formula	space group	case	method	remark	result
beta-Ga2O3	-	Vac_O–Li_Ga pair, Ga site: 6-fold O coordination, mean distance 2.00 Å, O site: 3-fold Ga coordination, mean distance 1.87 Å, net moment 1 μB (q = -1) and 0 μB (q = -2), metastable geometry for q = -1	HSE06 + one-dimensional multiphonon theory	one charge is never the lowest (negative U); such values missed their lab check badly, and real capture can be far faster	electron-capture cross section of the -1 charge state at 300 K, direct multiphonon process 3.3e-15 cm²; electron-capture cross section of the -1 charge state at 150 K, direct multiphonon process 1.2e-15 cm²; electron-capture cross section of the -1 charge state at 450 K, direct multiphonon process 4.6e-15 cm²; nonradiative electron capture coefficient at 300 K, direct multiphonon emission, for a center initially in charge state -1 7.3e-08 cm³/s; Ea of the electron capture cross section around 300 K, defect initially in charge state -1 0.03 eV
alpha-Al2O3	R-3c	Mg on Al's site next to interstitial H, net spin 0 μB at charge 0 and 1 μB at charge -1, in a metastable form at charge 0	HISS + one-dimensional multiphonon theory with HSE06 coupling	one charge is never the lowest (negative U); one vibration describes it poorly; from an extrapolated curve; such values missed their lab check badly, and real capture can be far faster	electron-capture cross section of the 0 charge state at 300 K, direct multiphonon process 2.6e-19 cm²